Computed values

| formula | symmetry | case | functional | energy of substitution [eV] |
|---|---|---|---|---|
| monoclinic Al5InAs6 | C2 | cadmium-on-indium substitution (Cd_In), 1 out of 4 | SevenNet-0 (machine-learned potential) | 0.12 |
| trigonal CrHf2N3 | P-3m1 | cobalt-on-chromium substitution (Co_Cr), 1 out of 8 | DFT (r2SCAN) | 0.75 |
| trigonal CuPt2 | P3m1 | silver-on-platinum substitution (Ag_Pt) (site 1 of 4), 1 out of 24 | r2SCAN+D3(BJ)-ATM | 0.49 |
| cubic BiGaZr6 | Pm-3 | scandium-on-zirconium substitution (Sc_Zr), 1 out of 24 | MACE-MPA-0 (machine-learned potential) | 0.03 |